DFT results

tetragonal O2Zr [P4_2/nmc, tetragonal], +1.5% shear strain between [100] and [001]; vdW-DF; me*: 0.85 mₑ
C3H9ISn [P21/m]; r2SCAN+D3(BJ) (remark: doubtful); me*: 0.84 mₑ
trigonal BGaN2 [P3m1, trigonal], +2% biaxial strain in the (0001) plane; DFT-LDA; me*: 0.39 mₑ
Ta4Os2NiPdSn4 [I-4], +3% biaxial strain in the (001) plane, other dimensions held; r2SCAN meta-GGA; me*: 0.79 mₑ
trigonal Al4BGaP6 [P3m1, trigonal]; HSEsol; me*: 0.25 mₑ
monoclinic C6H8As2 [P2_1/c, monoclinic], at 4 GPa; HLE17; me*: 0.52 mₑ
Hg3Be5S7Se [P3m1]; DFT (PBEsol); me*: 0.18 mₑ
rhombohedral Pb7Se3Te4 [R-3m, rhombohedral], +0.8% uniaxial strain along [0001]; r2SCAN meta-GGA; me*: 0.15 mₑ
BaSrAl4Se4Te4 [C222]; r2SCAN meta-GGA; me*: 0.44 mₑ
triclinic C8H6CrS4 [P-1, triclinic]; HSE06 hybrid DFT; me*: 1.67 mₑ
monoclinic Ge2K2Se5 [P2_1/c, monoclinic]; r2SCAN+rVV10; me*: 0.45 mₑ
CaMgTi4O10 [Amm2], +0.5% uniaxial strain along [001]; r2SCAN meta-GGA (remark: doubtful); me*: 1.36 mₑ
triclinic Cl10H6Pb4Si4 [P-1, triclinic], at 3 GPa; r2SCAN+D3(BJ); me*: 0.53 mₑ
Ga3Al2P4Sb [Imm2], +1.5% biaxial strain in the (001) plane; DFT (PBEsol); me*: 0.18 mₑ
Mg2SnSiN4 [I-42m], at 4.5 GPa; PBEsol+D3; me*: 0.25 mₑ
trigonal Al2In2STe3 [P3m1, trigonal], +1% biaxial strain in the (0001) plane; rev-vdW-DF2; me*: 0.10 mₑ
orthorhombic BO2SeY [Cmc2_1, orthorhombic], -1.2% uniaxial strain along [010]; r2SCAN meta-GGA; me*: 1.11 mₑ
rhombohedral CdPb3S2Se2 [R3m, rhombohedral], -2.25% biaxial strain in the (11-20) plane, other dimensions held; TASK; me*: 0.27 mₑ
monoclinic AlGa2P3 [Cm, monoclinic], at 4 GPa; WC (remark: doubtful); me*: 0.27 mₑ
rhombohedral C5Si4Ti [R3m, rhombohedral], +2% uniaxial strain along [1-100], other dimensions held; DFT (PBEsol); me*: 0.51 mₑ
monoclinic BrFSn [C2/m, monoclinic]; rev-vdW-DF2; me*: 0.53 mₑ
tetragonal CH4N2Se [P-42_1m, tetragonal]; HSE06+D3; me*: 1.71 mₑ
hexagonal RbSc2Se4Tl [P-6m2, hexagonal]; r2SCAN meta-GGA; me*: 0.84 mₑ
Ga2S3 [Cm], +0.8% uniaxial strain along [001]; GLLB-SC; me*: 0.38 mₑ
tetragonal CuFSeSr [P4/nmm, tetragonal], +0.75% biaxial strain in the (001) plane; DFT-LDA; me*: 0.22 mₑ
orthorhombic ClCs2F3Pd [Amm2, orthorhombic]; DFT (PBEsol) (remark: doubtful); me*: 2.34 mₑ
monoclinic Cu3La2O6Y [C2/m, monoclinic], +3% biaxial strain in the (001) plane; r2SCAN meta-GGA (remark: doubtful); me*: 0.72 mₑ
rhombohedral Hg3Pb4S6Se [R3m, rhombohedral]; WC; me*: 0.13 mₑ
rhombohedral AgAsI6Li2 [R-3, rhombohedral], at 2 GPa; DFT (PBEsol); me*: 0.38 mₑ
orthorhombic InO2Tl [Ima2, orthorhombic]; DFT (PBEsol); me*: 0.60 mₑ
tetragonal Bi4Br2Ru [I4/m, tetragonal], +2% biaxial strain in the (110) plane; rev-vdW-DF2 (remark: doubtful: the cells may differ in a second way, such as a distortion that only some of them made, so their differences needn't come from the stated change); me*: 0.49 mₑ
C6H18N8O6S2 [P-1], -3.6% biaxial strain in the (001) plane; r2SCAN+D3(BJ); me*: 2.31 mₑ